DFT results

compound  system  theory  remark  result
AlN(10$\bar{1}$0) slab with a single H adsorbed on every top-layer N and a single NH$_{2}$ on every top-layer Al  band of the symmetric N-H stretch of weakly hydrogen-bonded NH2 bonded to Hf (one mode per cell) at the reacting site before the step N-H* + N-Hf(NH2)3* → (N)2Hf(NH2)2* + NH3 (earlier: HfCl4 binds at N-H and loses Cl as HCl, then NH3 replaces the grafted group's Cl with NH2, releasing HCl (three times)), 0.9 nm² supercell  r²SCAN+rVV10  -  harmonic wavenumber 3451 cm-1; harmonic wavenumber with D in place of H 2498 cm-1
hydroxyl-terminated monoclinic HfO$_{2}$($\bar{1}$11) with 2.3 terminal and 2.3 bridged OH per nm²  band of the bend of OH bonded to two Hf (the higher in wavenumber of 2 such; 3 modes per cell) at the reacting site before the step O-H* + TaCl5 → O-TaCl4* + HCl, 1.3 nm² supercell  r²SCAN+rVV10  such values missed their lab check in r2SCAN+rVV10  harmonic wavenumber (intensity-weighted mean) 1082 cm-1; harmonic wavenumber with D in place of H 784 cm-1